Computed values

Compound	Space group	System	Functional	Remark	Result
ZrO2	Pca21	interstitial Au	r2SCAN with HSE06 band edges	a lower state may be missing; spin-orbit coupling matters here, and is left out; less sure for a partly filled d or f shell; the carriers may be the host's own; an unsure finite-size correction; a charge may not be stable; the host's gap may be too narrow	transition level (+4/+3) above Ev 0.49 eV; transition level (+4/+3) below Ec 5.00 eV
aqueous cleavage of the Hf-O bond of Hf(OH)3-OZr(OH)3 (a cluster model of doped or mixed HfO2) by H2O2 (keeping its O-O bond)	-	pathway other than the lowest located, new ligand first coordinates at the metal center, 3 additional waters treated explicitly, 1 molar etchant	r2SCAN-D4/SMD//B3LYP-D4	this method missed its lab check; the metal has fewer neighbors than in many solids, so may react far more easily than its film; the metal may hold too few waters; ωB97M-V's barriers on metals are below measured ones; forms with a further bridge, which can be much lower, were left out	Gibbs energy of activation at 25 °C taken as the largest increase from the reactants or any preceding minimum 73.0 kJ mol⁻¹
amorphous InGaZnO_x (In/Ga/Zn molar ratio 5/1/6)	-	Zn atom (bonded to 4 O; 3.40 Å from the defect) at interstitial H (charge -1; as H on metal; nearest metals Ga at 1.6 Å, Ga at 2.4 Å, Zn at 2.4 Å, Zn at 2.9 Å and In at 3.2 Å)	LAK on r2SCAN geometries	such values missed their lab check; a learned potential made the glass; usually not the lowest form at this charge	C_Q(⁶⁷Zn) 12.5 MHz
h-BN	P63/mmc	vacancy of N next to interstitial H, at the measured lattice, charge -1, spin 1/2, about Cs symmetry	PBEsol on HSE06 geometries	-	total spin population on the B atoms 0.85 electrons; total spin population on the H atoms 0.04 electrons; total spin population on the N atoms 0.11 electrons
model native oxide of Cu: Cu₂O(100), bridging OH coverage 5.6 per nm²	-	reaction [C2H3O2]* + Ru(tmm)(CO)3 → [C2H3O2]Ru(tmm)(CO)2* + CO (Ru(tmm)(CO)3 = tricarbonyl(trimethylenemethane)ruthenium) at a full inhibitor layer of acetic acid (bound by AcOH + OH* → C2H3O2* + H2O; 5.6 per nm²), 10 Pa gas pressure, 1.43 nm² cell	transition-state theory on optB88-vdW//r2SCAN+rVV10	not checked against measurements; an unconfirmed saddle; with estimated vibrations	Arrhenius activation energy referenced to the adsorbed state at 250 °C 1.81 eV; log10 k_fwd (k_fwd in s⁻¹, adsorbed reactant) at 250 °C -5.0; log10 of the rate constant of the reverse reaction in s⁻¹ at 250 °C 6.6; log10 of the reaction probability per surface collision at 250 °C -18.2
nitrogen substituting for oxygen in amorphous indium zinc oxide with In:Zn = 1:1	-	at an O site with original bond lengths of 1.97, 1.98 and 2.02 Å (Zn–O) and 2.21 Å (In–O)	r2SCAN	a learned potential made the glass; not checked against measurements, and a related check on crystals missed; one site in one model	O-vacancy filling reaction energy vs. ½N₂ (q_empty = 0, q_filled = -1, EF at CBM, favorable below zero) 0.41 eV; O-vacancy filling reaction energy vs. ½N₂ (q_empty = +2, q_filled = -1, EF at CBM, favorable below zero) 1.62 eV
hydroxylated hexagonal-phase La₂O₃ (0001) (OH coverage = 10.0 nm⁻²)	-	reaction O-H* + O-HfCl3* → (O)2HfCl2* + HCl (later ligand exchange; following O-H* + HfCl4 → O-HfCl3* + HCl; the grafted Hf is bonded to one O and two OH of the surface), surface cell area 1.20 nm²	RPBE//r2SCAN+rVV10	not checked against measurements	net reaction energy to the desorbed, separated products 1.32 eV; reaction energy to the separated products at the best site found 1.18 eV; reaction energy ΔE before by-product desorption, products adsorbed 1.24 eV; energy cost of desorbing the gaseous product from the surface 0.07 eV
α-Al2O3	R-3c	vacancy of O next to interstitial H, charge +1, C2 symmetry, local vibrational mode: the 2nd highest of 3	PBEsol at r2SCAN's lattice	the H fills the vacancy	harm. freq. 1111 cm⁻¹